Computed values

Calculations on an O atom (bonded to 3 Ga; 3.68 Å from the defect) at an O vacancy with one H 3.9 Å away (charge -1; as H on metal; the missing O was bonded to 1 In, 2 Ga and 1 Zn; the metals nearest to the vacant site are Ga at 1.8 Å, In at 2.0 Å, In at 2.2 Å, Zn at 2.5 Å and In at 3.2 Å) in non-crystalline In–Ga–Zn oxide with [In]:[Ga]:[Zn] = 1:2:1 with HSE06 on r2SCAN geometries (remark: such values missed their lab check; a learned potential made the glass; the structure isn't a minimum in HSE06; metals trap two of the electrons, and in HSE06 such forms are almost never as stable as charge +1) yield an oxygen-17 quadrupolar coupling C_Q of 5.60 MHz.
With DFT-HSE06, we obtain for aluminum on the silicon site near the SiO<sub>2</sub>/Si<sub>3</sub>N<sub>4</sub> interface (1.1 Å into the amorphous SiO2 from interface 2, at a site bonded to 1 N + 3 O, Fermi level at the VBM of amorphous Si3N4, against fcc Al and Si) (remark: one site in one model; a hybrid's energy for a metal is a doubtful reference; not checked against measurements) an E<sub>form</sub>(q = 0) of 1.54 eV and an E<sub>form</sub>(q = -1) of 1.70 eV.
With r2SCAN-D4/SMD//B3LYP-D4, we obtain for the Sn-O bond-breaking step in wet etching of a tin-oxo resist by aqueous NH<sub>3</sub> (cluster model Sn(CH<sub>3</sub>)(OH)<sub>2</sub>-OSn(OH)<sub>2</sub>CH<sub>3</sub>) (3 additional explicit H₂O, etchant at 1 mol L⁻¹, path starting with binding of the new group at the metal center) (remark: this method missed its lab check; includes the metal's uptake of water; the metal may hold too few waters; forms with a further bridge, which can be much lower, were left out) a Gibbs free energy of association of the separated reactants into the reactant complex at 25 °C of -26.2 kJ/mol, a Gibbs free energy of the first transition state (Sn-N bond formation) relative to the separated reactants at 25 °C of 2.0 kJ/mol, a free energy at 25 °C of the intermediate with the bond unbroken and a new non-aqua ligand on the metal centre, relative to the isolated reactants of -39.2 kJ/mol, a Gibbs free energy of TS2 (Sn–O bond cleavage) relative to the separated reactants at 25 °C of -16.2 kJ/mol and a Gibbs free energy change from the separated reactants to the product complex at 25 °C of -23.2 kJ/mol.
Calculations on the reaction SH* → S* + H* (decomposition of an adsorbed fragment; the group's H moves to a surface As atom that is three or more bonds from its site, and its S atom bonds to a surface Ga atom that is two bonds from its site) at a threefold atom at the trench's edge and the dimer atom that it bears (Ga-SH and As-H) on otherwise clean GaAs(001)-β2(2×4) surface (A = 2.55 nm² per surface cell) with r2SCAN+rVV10 yield a d(H–As) at the TS (bond formed) of 1.65 Å, a d(S–Ga) at the TS (bond formed) of 2.44 Å, a R(S-H) in the transition-state geometry, bond broken of 1.94 Å and a lower bound on the imaginary frequency of the transition state of 434 cm-1.
With ωB97M-V//r2SCAN+rVV10, we obtain for the ligand transfer F* + SiCl4 → Cl* + SiFCl3, which hands Cl to the added Ga atom (originally bonded to 6 F) on GaF3(01-12) with one added GaF3 unit (2.01 nm² cell) (remark: r2SCAN+rVV10 missed its lab check on barriers; the barrier may be largely the molecule's release from another site) an E<sub>a</sub> from the adsorbed state of 0.71 eV, a saddle-point energy relative to the separated reactants of 0.05 eV and an E<sub>TS</sub> − E<sub>products</sub>(ads) of 0.35 eV.
Calculations on a Si vacancy near the interface of nitrided SiO2 on Si0.75Ge0.25(110) strained to Si (8.5 Å into Si<sub>0.75</sub>Ge<sub>0.25</sub> from interface 1, local environment 3 Ge + 1 Si) with DFT-HSE06 (remark: one site in one model; this method missed its lab check) yield an ε<sub>vert</sub>(-1→-2) − E<sub>VBM</sub>(Si<sub>0.75</sub>Ge<sub>0.25</sub>) of 0.96 eV, an E(q = -2, geometry of q = -1) − E(q = -2, relaxed geometry) of 0.15 eV, an ε<sub>vert</sub>(-2→-1) − E<sub>VBM</sub>(Si<sub>0.75</sub>Ge<sub>0.25</sub>) of 0.58 eV, an E(q = -1, geometry of q = -2) − E(q = -1, relaxed geometry) of 0.22 eV and a ΔQ between the relaxed geometries of charge states -1 and -2 of 5.4 amu^½ Å.
With r2SCAN-D4//ωB97X-D3(BJ), we obtain for Ta(CH3O)5 + AlCl3 → Ta(CH3O)4Cl + Al(CH3O)Cl2 (gas-phase ligand exchange) (remark: not checked against measurements) a 298 K reaction enthalpy of -16.6 kJ/mol.
Calculations on an unsupported 6-cation-layer slab model of the rutile (P42/mnm) TiO<sub>2</sub> (101) surface (2×1, N-substituted faces, 1 × (2 N in place of 3 O) on each side per 50 Å² cell) with one-shot HSE06 on r2SCAN+rVV10 orbitals and geometries (remark: not checked against measurements; these methods wrongly put other TiO2 phases below rutile) yield a ΔE vs. bulk rutile (P42/mnm) and free NH<sub>3</sub>, H<sub>2</sub>O, 0 K of 506.5 meV per cation.
Calculations on a free-standing (010) film of 4 cation layers cut from polar orthorhombic (Pca21) Hf0.5Zr0.5O2 (polar axis c, Hf and Zr in alternate planes, bare) with one-shot HSE06 on r2SCAN+rVV10 orbitals and geometries (remark: not checked against measurements; it may have no barrier to the lower form; only metastable) yield a γ<sub>surf</sub> (mean of both faces) of 1.8 J/m2 and an energy with respect to the bulk monoclinic (P21/c) phase of 818.1 meV per cation.
With RPBE//r2SCAN+rVV10, we obtain for the reaction Cu(acac)2 → Cu(acac)* + acac* (dissociative adsorption) on clean (111) surface of Cu (A = 0.88 nm² per surface cell) (remark: not checked against measurements; a bond of the adsorbed molecule has already changed) a reactant adsorption energy (negative if bound) of 1.18 eV.
Calculations on a Fe atom occupying a Zr lattice site (FeZr) in baddeleyite (ZrO<sub>2</sub>) (charge -2, spin 2, about C1 symmetry, nucleus: O with 2 Zr at 1.99 to 2.07 Å and 1 Fe at 2.11 Å, 2.11 Å from the atom with the most spin) with DFT-HSE06 yield a p-orbital spin population in the atom's PAW sphere of 0.021 electrons.
With HSE06 ΔSCF on r2SCAN+rVV10 geometries, we obtain for a B atom (in B2H5; bonded to 3 H and B, and to N of the surface; B-B 1.85 Å, B-surface N 1.59 Å) of reacted B2H6 (split into B2H5 (on N and Si) and H (on Si)) on pristine β-Si<sub>3</sub>N<sub>4</sub>(0001) (adsorption density 0.67 nm⁻²) (remark: its lab check passed, but had no case like this; the surface is metastable, as it has a lower form; other products may be lower) a B 1s binding energy (referenced to the vacuum level of the adsorbate-free surface, calibrated to one measured line) of 195.47 eV.
With DFT-r2SCAN, we obtain for SiC (polytype 3C, space group F-43m, dopant Se, C-site dopant occupancy 6.25%, concentration 3.0×10²¹ cm⁻³) (neutral dopants in a periodic supercell, undoped r2SCAN lattice parameters, without SOC) (remark: the same calculation in HSE06 missed its lab check) a rigid-band electron optical effective mass of the undoped host at equal carrier density of 0.464 m_e and an unscreened plasma frequency ħω_p (rigid-band model of the undoped host, same electron density) of 4.24 eV.
Calculations on an ordered monolayer of the alcohol C12H26O (R-OH → RO* + ½ H2, R = dodecyl) on adsorbate-free Pt(111) surface (molecular coverage 4.28 nm⁻², 2 per periodic cell) with r2SCAN+rVV10 on rev-vdW-DF2 geometries (remark: not checked against measurements) yield a reaction energy per molecule relative to the uncoated surface and gas-phase molecules (negative = favorable) of -0.61 eV and a work function of the bare surface of 5.84 eV.
Calculations on La on Hf's site next to Si on Hf's site in HfSiO4 (space group I41/amd) (charge -2, spin 1/2, about C1 symmetry, nucleus: O with 1 Si at 1.63 Å and 1 Hf at 2.09 Å, 2.2 Å from the atom with the most spin) with DFT-HSE06 (remark: the sign means little, as η is near 1) yield a ¹⁷O quadrupolar coupling constant C<sub>Q</sub> of 3.20 MHz and a η<sub>Q</sub> of 1.
With r2SCAN on r2SCAN+rVV10 geometries, we obtain for a Mo atom (bonded to 6 F) of intact adsorbed MoF6 on fluorinated monoclinic HfO2(-111), with 18.3 F per nm² (coverage 0.76 per nm²) (remark: the surface is metastable, as it has a lower form; a bond of the surface opens; less sure, as electrons probably drifted into a level that the hole pulls down) a final-state Bader charge of Mo, including the core-hole charge of 2.88 e and an adsorbate Bader electron gain in the core-hole state (overstates charge transfer) of 0.54.
Calculations on the removal of one surface atom as SiF4(g) on clean (2×2) adatom-reconstructed Si(111) surface, with rest atoms, after uptake of 5.2 F atoms/nm² (surface area of 1.53 nm² per cell) with RPBE//r2SCAN+rVV10 (remark: not checked against measurements; a rebuilt layer, which a real surface needn't reach; an upper bound) yield a lowest-energy removal cost among the sites examined, any ligands taken off the surface of 1.92 eV.
Calculations on an interface-adjacent O vacancy in the SiO<sub>2</sub>/4H-SiC(1-100) heterostructure (z = 2.0 Å into a-SiO<sub>2</sub> (z = 0 at interface 1), bonding neighbors: 2 Si) with DFT-r2SCAN (remark: one site in one model; one charge is only metastable; a nearby site is lower; a lower state of another sort isn't counted; the carrier is trapped on other atoms nearby; the same calculation in HSE06 missed its lab check) yield a position of the 0/-1 charge transition level relative to the valence-band maximum of 4H-SiC of 2.81 eV and a position of the -1/-2 charge transition level relative to the valence-band maximum of 4H-SiC of 3.92 eV.
With r2SCAN-D4//ωB97X-D3(BJ), we obtain for the gas-phase protolysis SiClI3 + HI → SiI4 + HCl (remark: the same calculation in ωB97M-V missed its lab check on activation energies) an enthalpy barrier at 298 K with respect to the free reactants on the singlet potential energy surface of 159.4 kJ/mol.
With HSE06 on r2SCAN geometries, we obtain for a Ga atom (bonded to 5 O; 2.27 Å from the defect) at interstitial H (charge +1; as a hydroxyl; nearest metals Ga at 2.3 Å, Zn at 2.6 Å, Zn at 2.6 Å, Ga at 3.0 Å and Zn at 3.3 Å) in amorphous Ga-Zn mixed oxide with a molar Ga-to-Zn ratio of 2:1 (remark: such values missed their lab check; a learned potential made the glass) a ⁷¹Ga quadrupolar coupling constant C_Q of 12.2 MHz.
With ωB97M-V/SMD//B3LYP-D4, we obtain for the oxidation of the Al–As bond in the AlAs cluster model AlCl2(H2O)-AsH2 by H2O2 in aqueous solution (with 3 extra water molecules treated explicitly, 1 mol L⁻¹ etchant, oxidation via a multistep mechanism) (remark: this method missed its lab check; includes the metal's uptake of water; the metal may hold too few waters) a third-intermediate electronic energy relative to separated reactants, before bond cleavage with a new non-water group on the metal centre of -105.2 kJ/mol and an electronic energy of the post-reaction complex with respect to the separated reactants of -462.1 kJ/mol.
Calculations on the band of the Mo-O stretch of O bonded to Co and Mo (one mode per cell) at the reacting site after the step MoO2Cl2 → MoO2Cl* + Cl* on bare cobalt (0001) substrate (in-plane cell area of 0.8 nm²) with r2SCAN+rVV10 (remark: the product may have lower forms) yield a d<sub>avg</sub> of the bonds involved in the stretching mode of 1.750 Å and a longitudinal Cartesian force constant between the bonded atoms of 32.7 eV/Å².
With DFT-HSE06, we obtain for P42/nmc tetragonal HfO<sub>2</sub>:(Y,H), Y on 3.12% of cation sites, H on 1.56% of anion sites (fully relaxed, single Hf<sub>31</sub>YO<sub>63</sub>H SQS) (remark: not checked against measurements; the tetragonal cell is distorted, and is tetragonal only on average) an ε<sub>∞</sub> (mean) of 4.39.
With ωB97M-V//r2SCAN+rVV10, we obtain for the ligand transfer F* + SiCl3(CH3) → Cl* + SiFCl2(CH3), which hands Cl to a top Al atom (originally bonded to 5 F) on α-AlF3(01-12) at its fivefold site (1.92 nm² cell) (remark: not checked against measurements) a relative energy of the most stable bound configuration found, referenced to the separated reactants of -1.55 eV.